At the ωB97M-V/SMD//B3LYP-D4 level, water attack on cluster-modeled SiGe (Ge(SiH₃)(OH)F-SiH₃) with Ge-Si bond rupture in aqueous solution (3 further explicit waters, in pure water, associative path) (remark: this method missed its lab check; ωB97M-V's barriers for Ge and SiGe are far above those from measured etch rates) shows a gas-phase electronic energy term in the Gibbs free energy barrier ΔG‡ at 25 °C of 137.3 kJ mol⁻¹, an implicit solvation contribution to the free energy barrier at 25 °C of -26.2 kJ mol⁻¹, a zero-point component ΔE_ZPE of the Gibbs activation energy at 25 °C of 0.9 kJ mol⁻¹, a thermal enthalpy contribution to the Gibbs free energy of activation at 25 °C of -2.5 kJ mol⁻¹ and a −TΔS‡ at 25 °C of 48.6 kJ mol⁻¹. According to ωB97M-V/SMD//B3LYP-D4, the aqueous cleavage of the Ge-Si bond of Ge(OH)-Si at a corner of a ten-atom cage cut from silicon and capped with H, as on a (111) face, with Si elsewhere (a cluster model of SiGe) by OH⁻ (3 further explicit waters, etchant at 1 mol/L, associative path) (remark: this method missed its lab check; ωB97M-V's barriers for Ge and SiGe are far above those from measured etch rates) has a gas-phase electronic energy term in the Gibbs free energy barrier ΔG‡ at 25 °C of -47.4 kJ mol⁻¹, an implicit solvation contribution to the free energy barrier at 25 °C of 93.7 kJ mol⁻¹, a zero-point component ΔE_ZPE of the Gibbs activation energy at 25 °C of -4.4 kJ mol⁻¹, a thermal enthalpy contribution to the Gibbs free energy of activation at 25 °C of -0.4 kJ mol⁻¹ and a −TΔS‡ at 25 °C of 55.6 kJ mol⁻¹.